| Formula | Symmetry | System | Method | Remark | Result | lab value |
|---|---|---|---|---|---|---|
| Pt$_2$AuCu$_9$ | P4/mmm | - | r²SCAN | - | density of states within about 0.4 eV of the Fermi level 0.311 states/eV per atom | - |
| RuRh4Al5 | P4/mmm | (110) surface, 8.4 Å film | PET-MAD-S 1.6 (machine-learned potential) | - | surface energy 2.2 J/m² | - |
| Ag5Al | P-3m1 | (10-10) surface, 10.0 Å film | HSE | - | density of states within about 0.2 eV of the Fermi level 0.229 states/eV per atom | - |
| SrPtZn | P$\bar{6}$m2 | (11$\bar{2}$0) surface, slab thickness = 8.6 Å | r2SCAN+rVV10 | - | surface energy 1.1 J/m² | - |
| barium vanadium sulfide | - | slab cut parallel to the (110) plane, ≈11 Å thick, S → Te substitution at the outermost S sites | SOGGA | - | density of states within about 0.2 eV of the Fermi level 0.601 states/eV per atom; spin polarisation near the Fermi level 72.21 %; largest spin moment on one atom 0.552 μB | - |
| In$_3$AlN$_3$P | P3m1 | (11$\bar{2}$0) surface, slab thickness = 3.5 Å | r²SCAN | - | surface energy 0.6 J/m² | - |
| InCrS$_3$ | - | two-dimensional structure | r2SCAN+rVV10 | - | electron affinity 5.0 eV | - |
| ordered Al$_{1.5}$Ga$_{0.5}$Se$_3$ | Cm | - | PBEsol+D3(BJ) | doubtful: it includes the strain energy of another functional's geometry | energy of mixing from Ga2Se3 and Al2Se3 in the I41md structure 1.369 meV/atom | - |
| NiC$_2$N$_2$S$_2$ | C2/m | - | r2SCAN+rVV10 | - | formation energy 0.0 eV per atom | formation enthalpy 22.8 kcal/mol (298 K) |
| LaZn$_5$Ga$_2$ | Immm | Sn$_\text{Ga}$, sublattice concentration 1/8 | r²SCAN | - | density of states within about 0.4 eV of the Fermi level 0.251 states/eV per atom | - |
| Sc$_3$RuPd$_2$ | P4/mmm | (101) surface, slab thickness = 9.2 Å | GGA-PBEsol | - | density of states within about 0.2 eV of the Fermi level 0.646 states/eV per atom | - |
| Sn$_2$Si$_9$C | P3m1 | - | r2SCAN+SOC | - | density of states within about 0.4 eV of the Fermi level 0.152 states/eV per atom | - |
| ordered Si$_{0.5}$Ge$_{0.25}$Sn$_{0.25}$ | I2$_1$2$_1$2$_1$ | - | HSE03 | - | calculated widest gap near the Fermi level 0.673 eV; calculated gap between filled and empty levels 0.673 eV | - |
| In$_6$AlP$_5$Sb$_2$ | R3m | - | MACE-MPA-0 (machine-learned potential) | - | formation energy -0.2 eV per atom | - |
| Au$_2$Cu$_3$In | P$\bar{6}$2m | (10$\bar{1}$0) surface, slab thickness = 12.7 Å | GGA-PBEsol | doubtful: the cells may differ in a second way, such as a distortion that only some of them made, so their differences needn't come from the stated change | surface energy 1.2 J/m² | - |
| Sn$_5$Ge$_7$ | P3 | As$_\text{Ge}$ (next to 4 Sn), sublattice concentration 1/21 | DFT-LDA | - | density of states within about 0.4 eV of the Fermi level 0.204 states/eV per atom | - |
| BaAuNiSn$_2$ | P4/nmm | (100) surface, slab thickness = 7.0 Å | DFT-LDA | doubtful: it includes the strain energy of another functional's geometry | surface energy 0.9 J/m² | - |
| ordered FeGe$_{0.5}$Si$_{0.5}$ | P4/mmm | Sb$_\text{Si}$, sublattice concentration 1/8 | r²SCAN | - | substitution energy 3.2 eV | - |
| DyNiIn$_2$ | Cmcm | - | r2SCAN+SOC | - | net magnetic moment 1.2 μB per atom | - |
| Nb$_5$Mo | Cmmm | (010) surface, slab thickness = 6.8 Å | r²SCAN | - | density of states within about 0.2 eV of the Fermi level 1.087 states/eV per atom | - |
| InGa$_2$Al$_3$SbP$_5$ | R3 | - | HSE12s | doubtful: it includes the strain energy of another functional's geometry | energy of mixing from InGa2Al3Sb6 and InGa2Al3P6 in the R3 structure 33.28 meV/atom | - |
| red lead | Pbam | As$_\text{Pb}$ (site 1 of 2), sublattice concentration 1/12 | rev-vdW-DF2 | doubtful | net spin moment of the cell 0.331 μB; largest spin moment on one atom 0.069 μB | - |
| Ca4FeO5 | I4/m | (110) surface, 10.4 Å film | HSE | doubtful | calculated band gap 1.2 eV | - |
| AgHg$_2$GaSe$_4$ | I$\bar{4}$2m | Bi$_\text{Hg}$, sublattice concentration 1/8 | DFT-LDA | - | calculated gap between filled and empty levels 0.000 eV; calculated widest gap near the Fermi level 0.247 eV | - |
| Mg2InBi | Pmmn | - | r²SCAN | doubtful: the cells may differ in a second way, such as a distortion that only some of them made, so their differences needn't come from the stated change | lattice constant a 5.306 Å; lattice constant b 7.152 Å; lattice constant c 5.302 Å | - |
| Cd$_6$S$_5$Se | P1 | Cl$_\text{S}$ (site 2 of 3), sublattice concentration 1/15 | GGA-PBEsol | doubtful | substitution energy 0.5 eV | - |
| MgZr3 | Fmmm | - | SevenNet-0 (machine-learned potential) | - | volume 23 Å³ per atom | - |
| Mg$_3$NiO$_4$ | Pm$\bar{3}$m | Fe$_\text{Ni}$, sublattice concentration 1/8 | optPBE-vdW | doubtful: it includes the strain energy of another functional's geometry | substitution energy 0.0 eV | - |
| Nb$_3$Pd$_2$ | I4/mmm | - | r2SCAN+SOC | doubtful: it includes the strain energy of another functional's geometry | formation energy -0.3 eV per atom | - |
| La5YSb6 | C2/m | - | r2SCAN+SOC | - | density of states within about 0.4 eV of the Fermi level 0.128 states/eV per atom | - |
| ZrCoSi | Pnma | (001) surface, slab thickness = 7.0 Å | GGA-PBEsol | - | surface energy 2.8 J/m² | - |
| Pt$_4$Ni$_5$ | C2/m | (110) surface, slab thickness = 10.0 Å | GGA-PBEsol | - | net magnetic moment 0.6 μB per atom | - |